Simulation summary

formula; space group; system; functional; remark; result
surface reaction CH3C(N)NC(CH2)CHO_ads → CH3C(N)NC(CH2)CO_ads + H_ads on single-crystal Cu(111); -; -; RPBE//rev-vdW-DF2; not checked against measurements; ΔE_r (each adsorbed species calculated separately) 0.49 eV
NiAl; Pm-3m; APB on (110), with a shift of 1/2[1-11], after sliding sideways from the ideal structure, under 3% compressive strain along the plane's normal, counting the work against that constant stress; RPBE on r2SCAN geometries; the same calculation in r2SCAN missed its lab check; fault energy per unit area 541 mJ/m²
4H-SiC; P63mc; interstitial C, 4H polytype, charge -1, spin 1/2, about Cs symmetry, nucleus: C with 4 Si at 1.82 to 1.92 Å, 3.7 Å from the atom with the most spin, mean of 2 alike; DD-PBE0 on HSE06 geometries; -; "¹³C Fermi contact term a 9.94 MHz; ¹³C anisotropic hyperfine parameter b (A∥ = a + 2b) 2.04 MHz; site spin magnetisation (Voronoi-cell integration) 0.018 electrons"
amorphous HfO2 with 6.7 F/nm²; -; etch step *HfF4 + *O + HF(g) + H2O(g) → *HfF4-F + *O-H + H2O(g) (HF splitting its H-F bond over HfF4 and O, with H2O as the proton's relay), at a site where one Hf atom starts bonded to O at 1.96, O at 2.03, O at 2.03, F at 2.16, F at 2.18, F at 2.25, F at 2.43 Å, 1.19 nm² cell; ωB97M-V//r2SCAN+rVV10; "not checked against measurements; a barrierless path may exist; a higher saddle may lie on the way; one patch of a glass that a learned potential made; one site of one small amorphous model; other bonds change too; the product isn't quite the equation's; the saddle covers only a later part of the step; the saddle covers only part of the step; the surface is metastable, as it has a lower form"; reverse barrier height referenced to the adsorbed products 0.33 eV
zinc-blende GaAs; -; P_Ga center, in its lowest form at each charge; DD-r2SCAN; -; isotropic elastic dipole in charge state +1 with the Fermi level at the VBM (positive for lattice expansion) 1.5 eV
surface reaction N2_ads → 2 N_ads at the Co/Si-terminated (100) surface of CoSi; -; -; rev-vdW-DF2; this method missed its lab check; "transition-state energy relative to the adsorbed reactant 2.61 eV; transition-state level on the energy profile, with the gas-phase reactant as zero 1.60 eV"
diamond-cubic Ge; Fd-3m; Cu_Ge center, net spin 1 μB at charge 0 and 2 μB at charge -1; hybrid DFT (HSE06); "the spin is unsure; such values missed their lab check"; "spectral width of the emission at T = 0 K (e⁻ capture, initial q = 0) 0.05 eV; free-to-bound emission linewidth at 0 K (hole capture in charge state -1) 0.03 eV"
gaseous SiH(OEt); -; name: ethoxohydridosilicon; ωB97X-D3(BJ); -; "Hirshfeld charge of the silicon atom 0.25 e; Hirshfeld charge on the terminal H atom bonded to the central Si -0.12 e; Hirshfeld charge of the OEt ligand -0.13 e"
hydrogen interstitial near the heterointerface of an amorphous HfO2 film on amorphous InGaZn4O7; -; 0.7 Å into the amorphous HfO2 from interface 2, bonded to 1 O at charge +1, bonded to 1 In + 1 Zn at charge -1; hybrid DFT (HSE06); "one site in one model; one charge is only metastable; its depth differs with its charge; this method missed its lab check; includes rebonding"; configuration coordinate displacement ΔQ for the +1/-1 transition 10.4 amu^½ Å
amorphous SiO2 with 4.1 OH/nm²; -; "band of the bend of OH bonded to Si (mixed with the Si-O stretch of OH bonded to Si; motion of the slab's own bonds; the higher in wavenumber of 2 such; one mode per cell) at the reacting site before the step O-H* + SiHCl3 → O-SiHCl2* + HCl, 1.5 nm² cell"; DFT (PBEsol); "such values missed their lab check in r2SCAN+rVV10; one small patch, and a learned potential made the glass; less sure, as it couples to atoms that were held"; harmonic wavenumber 852 1/cm
one Cr atom on free-standing monolayer 1T-HfS2 with one S vacancy in the upper face; -; where it lands from below; r2SCAN+rVV10; this method missed its lab check; out-of-plane position relative to the sheet center plane -2.00 Å
TiAl3; I4/mmm; C_i center, under 1 bar each of CH4 and H2, if no compound forms; r2SCAN+rVV10 on rescaled r2SCAN geometries; not checked against measurements; "log₁₀ solubility of C (C/host atomic ratio) at 100 °C -11.3; log₁₀ solubility of C (C/host atomic ratio) at 400 °C -4.1"
melt-quenched amorphous InGaZnO4 (quench rate 270 K/ps); -; O atom (bonded to 3 In and 1 Zn at 2.10 to 2.27 Å), defect-free, quenched sample 1; r2SCAN with semicore states; "such values missed their lab check; a learned potential made the glass"; nuclear quadrupole coupling constant C_Q of ¹⁷O -3.24 MHz
aqueous cleavage of the Si-O bond of Si(OH)2(O⁻)-OSiH3 (a cluster model of SiO2 in an alkali) by F⁻; -; 3 further explicit waters, etchant at 1 mol/L, associative path; LC-ωPBE-D3(BJ)/SMD//B3LYP-D4; "this method missed its lab check; continuum solvation is poor at so high a charge"; "Δ‡G at 25 °C (greatest increase from the reactants or any preceding local minimum) 63.7 kJ mol⁻¹; log₁₀(k_TST/s⁻¹) per bond (25 °C, [etchant] = 1 M) 1.6"
gaseous Si(NHtBu)2; -; name: bis(tert-butylamido)silicon; ωB97M-V//ωB97X-D3(BJ); -; E(cation, optimized) − E(cation, neutral geometry) -0.64 eV
single Ga adatom on suspended graphene containing a triple vacancy; -; where it lands; r2SCAN+rVV10; -; "QTAIM charge of Ga 0.59 e; μ_Ga (Hirshfeld) 0.00 μ_B; total spin moment M_tot 0 μ_B; closest Ga–C distance 2.07 Å"
orthorhombic V2O5; Pmmn; -; r2SCAN+rVV10//rev-vdW-DF2; "not checked against measurements; has imaginary modes"; enthalpy of formation at 298 K from solid V and O2 gas at 1 bar (harmonic approximation) -2.477 eV per atom
H2(ads) → 2 H(ads) on Mo(110) with 10.7 preadsorbed F atoms per nm²; -; 1.12 nm² cell; RPBE//rev-vdW-DF2; "not checked against measurements; an adsorbed state may be short-lived; the layer has a lower arrangement that the search missed"; ΔE_r (each adsorbed species calculated separately) -0.89 eV
nickel at the coincidence-lattice interface of molybdenum (110) with the (0001) face of β-phase Si3N4; -; one solute atom per 1.05 nm², matched at 15:2 surface cells, rotated by 19.5°, Si3N4 strained by 3.6% and 1.5%; DFT (PBEsol); "the same calculation in r2SCAN missed its lab check; an idealized interface, with no sites tried inside the Si3N4; the fracture surfaces are metastable; includes a transfer of charge that parted faces wouldn't have"; ΔW_sep per solute atom (Rice-Wang), solute on the Si3N4 fracture surface, negative for embrittlement 0.10 eV
hydroxylated m-ZrO2(-111) surface (4.5 bridging OH/nm²); -; reaction Si(nPr)(OMe)3 → Si(nPr)(OMe)2* + OMe* (Si(nPr)(OMe)3 = trimethoxy(propyl)silane), 1.33 nm² cell, gas at 10 Pa; transition-state theory on HSE06-D3(BJ)//r2SCAN+rVV10; "r2SCAN+rVV10 missed its lab check on sticking probabilities; includes a rearrangement of the surface; with estimated vibrations"; decadic logarithm of the rate coefficient in s⁻¹ for reaction out of the adsorbed state at 250 °C 5.1
gas-phase ion-pair formation e⁻ + BF3(py) → BF2(py)⁺ + F⁻ + e⁻; -; py: pyridine; B2GP-PLYP-D3(BJ)//ωB97X-D3(BJ); not checked against measurements; minimum energy thermochemically required for the reaction at 0 K 8.32 eV
wurtzite AlN; -; Os_Al center, charge +1, atom: N with 3 Al at 1.91 Å and 1 Os at 1.96 Å, 2.0 Å from the defect; r2SCAN ΔSCF; such values missed their lab check; "E_B(N 1s) − E_B(N 1s, perfect crystal) 1.08 eV; initial-state contribution to the N 1s core-level shift relative to the perfect crystal 1.54 eV; final-state contribution to the N 1s core-level shift relative to the perfect crystal -0.46 eV"
amorphous Al2O3 with 7.2 OH/nm²; -; "reaction Hacac → acac* + H* (by O-H scission; Hacac = acetylacetone (enol)), 1.11 nm² cell"; r2SCAN+rVV10; "not checked against measurements; one patch of a glass that a learned potential made; the slab has a lower form"; adsorbed-product state energy with respect to the isolated reactants (with annealing of the surface) -1.11 eV
β-Si3N4; -; Hg_Si center, net spin 1 μB at charge -3 and 0 μB at charge -4; DD-r2SCAN; "it has rearranged away from the named sites; one charge is never the lowest (negative U); an unsure charge correction; such barriers missed their lab check, and real ones can be far lower"; "classical electron-capture energy barrier from the crossing of the configuration-coordinate curves, initial charge -3 0.04 eV; non-radiative electron-capture barrier by Marcus theory, starting from charge state -3 0.04 eV"